[PBEsol] LiH3N3C3O3Cl (space group R3m, #160), neutral vacant hydrogen site (Va_H), 28-atom cell: net spin magnetisation per cell = 1 μB, largest on-site spin moment = 0.428 μB
[MGGAC] AgBrH3N (space group P21/m, #11), mercury-for-silver substitution (Hg_Ag), 1 in 8: net spin magnetisation per cell = 1.002 μB, largest on-site spin moment = 0.348 μB
[TM] Sr4GeSeI2 (space group P2/m), neutral I vacancy (site 2 of 2), 32-atom cell: net spin magnetisation per cell = 0.994 μB, largest on-site spin moment = 0.028 μB
[r2SCAN] cubic BaZrO3 (space group Pm-3m), As substituting for O, 1 in 24: net spin magnetisation per cell = 1 μB, largest on-site spin moment = 0.423 μB
[PBEsol] akimotoite (MgO3Si) (space group R-3, #148), ruthenium-for-silicon substitution (Ru_Si), 1 in 14: net spin magnetisation per cell = 2 μB, largest on-site spin moment = 1.196 μB
[PBEsol] CuPt7 (space group Fm-3m, #225), nickel-for-copper substitution (Ni_Cu), 1 in 4 (remark: doubtful): net spin magnetisation per cell = 2.091 μB
[PBEsol] CuInMn2Se4 (space group I-42m, #121), neutral copper antisite on the selenium site (Cu_Se), 32-atom cell (remark: doubtful): net spin magnetisation per cell = 0.333 μB, largest on-site spin moment = 4.091 μB
[PBEsol] SrCaU2O8 (space group P2/m), N substituting for O (site 2 of 4), 1 in 16: net spin magnetisation per cell = 1 μB, largest on-site spin moment = 0.580 μB
[LDA] scheelite-type ScVO4 (space group I41/a), Mn substituting for V, 1 in 4: net spin magnetisation per cell = 2 μB, largest on-site spin moment = 1.704 μB
[r2SCAN] FeRbS2 (space group Immm, #71), magnesium-for-iron substitution (Mg_Fe), 1 in 8: net spin magnetisation per cell = 4.001 μB, largest on-site spin moment = 3.426 μB
[TM] Sb4Te3 (space group R-3m), Nb substituting for Sb (6-fold site), 1 in 28 (remark: doubtful: the moment doesn't fit the electron count, so bands are partly filled on this k-mesh): net spin magnetisation per cell = 2.253 μB, largest on-site spin moment = 1.370 μB
[PBEsol] O7Si2TiY (space group C2, #5), neutral vacant silicon site (Va_Si), 33-atom cell: net spin magnetisation per cell = 1 μB, largest on-site spin moment = 0.325 μB
[PBEsol] spinel GeMg2O4, phosphorus-for-oxygen substitution (P_O), 1 in 32: net spin magnetisation per cell = 1 μB, largest on-site spin moment = 0.370 μB
[r2SCAN+rVV10] wadsleyite (Mg2SiO4) (space group Imma), Ag substituting for Si, 1 in 8: net spin magnetisation per cell = 3 μB, largest on-site spin moment = 0.731 μB
[AK13] rock-salt SeSn, cobalt-for-tin substitution (Co_Sn), 12.5% Co (remark: doubtful: the moment doesn't fit the electron count, so bands are partly filled on this k-mesh): net spin magnetisation per cell = 2.75 μB, largest on-site spin moment = 2.085 μB
[r2SCAN] HgMg3S4 (space group Pmn21, #31), arsenic-for-sulfur substitution (As_S) (site 1 of 3), 1 in 16: net spin magnetisation per cell = 1 μB, largest on-site spin moment = 0.406 μB